At the r²SCAN level, Nb diffusion in bulk hcp Ru (remark: this method missed its lab check) shows a migration energy of the Nb–vacancy pair on Ru sites of 2.37 eV.